First-principles data

Within ωB97M-V//ωB97X-D3(BJ), gaseous PdF(hfac) (name: fluoro(hexafluoroacetylacetonato)palladium) is found to have an energy of the relaxed cation relative to the cation at the neutral geometry of -0.34 eV and a ΔE for anion relaxation from the neutral equilibrium structure of -0.67 eV.
gaseous Sb(SMe)3 (name: tris(methanethiolato)antimony) was studied in ωB97M-V//ωB97X-D3(BJ), where its energy of the relaxed cation relative to the cation at the neutral geometry equals -0.45 eV.
Within ωB97M-V//ωB97X-D3(BJ), gaseous Si(OMe)3(dmp) (name: (3-dimethylaminopropyl)trimethoxysilane) is found to have an energy of the relaxed cation relative to the cation at the neutral geometry of -0.84 eV.
Within ωB97M-V//ωB97X-D3(BJ), gaseous Cr(C6H6)(CO)2 (name: (benzene)dicarbonylchromium) (remark: a ground state's spin is unsure) is found to have an energy of the relaxed cation relative to the cation at the neutral geometry of -0.55 eV.